Calculated properties

formula & space group & method & G-modulus [GPa] & Young's modulus (Y) [GPa] \\
\hline
CrFe7Be15Si & R3m & DFT-r2SCAN & 159 & 356 \\